HSE run on monoclinic C1 N2 Nb1 Ta2 (Cm, no. 8) finished: DOS within ~0.2 eV of EF = 0.386 states/eV per atom
r²SCAN run on VPd2Cu (P4/mmm) finished: DOS within ~0.2 eV of EF = 0.830 states/eV per atom, ⟨vF⟩ = 3.641 10⁵ m/s, Drude plasma energy ħω_p averaged over directions = 5.196 eV, ab-plane unscreened plasma frequency = 5.458 eV, c-axis Drude plasma frequency = 4.625 eV, bulk resistivity × MFP, directional mean = 7.919 10⁻¹⁶ Ω m²
r2SCAN+D3(BJ) run on tetragonal Au1 Cl1 Cs2 (P4/mmm, no. 123) finished: volume = 36.3 Å^3/atom
PET-MAD-S 1.6 (machine-learned potential) run on cubic Ag7 In1 (Fm-3m, no. 225) finished: longitudinal sound speed in the polycrystalline material = 3.330 km s⁻¹, vt (polycrystal) = 1.587 km s⁻¹, elastic-constant Debye temperature TD = 202.9 K